* CsSnClI2 [Pmmm, orthorhombic]: revTPSS volume per atom 42.8 A^3/atom